InAl4BP6 [Cm, no. 8]
functional: r²SCAN
lattice parameter a: 19.89 angstrom
b-axis length: 3.811 angstrom
lattice parameter c: 6.637 angstrom
crystallographic density D_x: 2.937 g/cc
mean nearest-neighbour (NN) spacing: 2.250 angstrom
conventional unit-cell parameter β: 109.5 degrees

ordered Cs0.75Rb0.25SnBi [Cm, no. 8], -1.5% uniaxial strain along [001]
functional: r²SCAN
lattice parameter a: 29.48 angstrom
b-axis length: 4.642 angstrom
lattice parameter c: 7.842 angstrom
crystallographic density D_x: 5.761 g/cc
mean nearest-neighbour (NN) spacing: 3.281 angstrom
smallest first-neighbour distance of rubidium: 3.809 angstrom

La2CoGa8 [P4/mmm]
functional: r²SCAN
lattice parameter a: 4.341 angstrom
lattice parameter c: 11.49 angstrom
crystallographic density D_x: 6.861 g/cc
mean nearest-neighbour (NN) spacing: 2.812 angstrom
smallest first-neighbour distance of lanthanum: 3.070 angstrom
maximum first-shell bond length around lanthanum: 3.463 angstrom

Fe5Al3 [Cmmm, no. 65], +1.5% uniaxial strain along [001]
functional: GGA-PBEsol
lattice parameter a: 5.581 angstrom
b-axis length: 7.971 angstrom
lattice parameter c: 4.036 angstrom
crystallographic density D_x: 6.663 g/cc
mean nearest-neighbour (NN) spacing: 2.422 angstrom
smallest first-neighbour distance of iron: 2.415 angstrom

YFeIn5 [P4/mmm, no. 123]
functional: GGA-PBEsol
lattice parameter a: 4.529 angstrom
lattice parameter c: 7.452 angstrom
crystallographic density D_x: 7.808 g/cc
mean nearest-neighbour (NN) spacing: 2.835 angstrom

Ni3Au3Sn2 [Pm, no. 6], -0.8% biaxial strain in the (001) plane
functional: r²SCAN
lattice parameter a: 5.483 angstrom
b-axis length: 4.184 angstrom
lattice parameter c: 5.629 angstrom
crystallographic density D_x: 13.28 g/cc
mean nearest-neighbour (NN) spacing: 2.613 angstrom
smallest first-neighbour distance of tin: 2.554 angstrom

Cd2LaPt [Cmcm, no. 63]
functional: r²SCAN
lattice parameter a: 4.304 angstrom
b-axis length: 10.11 angstrom
lattice parameter c: 8.580 angstrom
crystallographic density D_x: 9.941 g/cc
mean nearest-neighbour (NN) spacing: 2.883 angstrom

samarium(III) arsenate [I4_1/a, no. 88]
functional: GGA-PBEsol
lattice parameter a: 5.081 angstrom
lattice parameter c: 11.30 angstrom
crystallographic density D_x: 6.586 g/cc
mean nearest-neighbour (NN) spacing: 1.825 angstrom

Mn4Co2GaSi [P-4m2, no. 115], +2.4% biaxial strain in the (001) plane
functional: GGA-PBEsol
remark: doubtful
lattice parameter a: 4.045 angstrom
lattice parameter c: 5.490 angstrom
crystallographic density D_x: 8.048 g/cc
mean nearest-neighbour (NN) spacing: 2.434 angstrom
smallest first-neighbour distance of gallium: 2.463 angstrom
maximum first-shell bond length around gallium: 2.466 angstrom

Ca2Ir4InGe3 [P-4m2, no. 115], -3.6% uniaxial strain along [001]
functional: r²SCAN
lattice parameter a: 4.273 angstrom
lattice parameter c: 10.17 angstrom
crystallographic density D_x: 10.57 g/cc
mean nearest-neighbour (NN) spacing: 2.612 angstrom
smallest first-neighbour distance of calcium: 3.238 angstrom
maximum first-shell bond length around calcium: 3.381 angstrom

AlB2N3 [Cm, no. 8], at 4.5 GPa
functional: r2SCAN+rVV10
lattice parameter a: 12.31 angstrom
b-axis length: 2.617 angstrom
lattice parameter c: 7.296 angstrom
crystallographic density D_x: 2.897 g/cc
mean nearest-neighbour (NN) spacing: 1.499 angstrom
smallest first-neighbour distance of aluminum: 1.750 angstrom

ordered HgS0.25Se0.5Te0.25 [P-4m2, no. 115]
functional: r²SCAN
lattice parameter a: 4.419 angstrom
lattice parameter c: 12.35 angstrom
crystallographic density D_x: 7.710 g/cc
mean nearest-neighbour (NN) spacing: 2.671 angstrom

BaSr2Ti3O9 [P-3m1, no. 164], +1.6% biaxial strain in the (0001) plane
functional: r²SCAN
lattice parameter a: 5.666 angstrom
lattice parameter c: 6.764 angstrom
crystallographic density D_x: 5.300 g/cc
mean nearest-neighbour (NN) spacing: 2.142 angstrom
smallest first-neighbour distance of barium: 2.814 angstrom
maximum first-shell bond length around barium: 2.833 angstrom

C14H16N2S6 [P-1, no. 2], at 4 GPa
functional: r2SCAN+D3(BJ)
lattice parameter a: 4.119 angstrom
b-axis length: 9.158 angstrom
lattice parameter c: 9.584 angstrom
crystallographic density D_x: 1.899 g/cc
mean nearest-neighbour (NN) spacing: 1.238 angstrom

TaMoReSe6 [Cm]
functional: r2SCAN+D3(BJ)
lattice parameter a: 13.17 angstrom
b-axis length: 3.326 angstrom
lattice parameter c: 10.04 angstrom
crystallographic density D_x: 8.329 g/cc
mean nearest-neighbour (NN) spacing: 2.525 angstrom
conventional unit-cell parameter β: 121.9 degrees

ordered W0.5Mo0.5Se0.75Te1.25 [Cm, no. 8], at 8 GPa
functional: r2SCAN+rVV10
lattice parameter a: 26.47 angstrom
b-axis length: 3.362 angstrom
lattice parameter c: 5.818 angstrom
crystallographic density D_x: 9.431 g/cc
mean nearest-neighbour (NN) spacing: 2.584 angstrom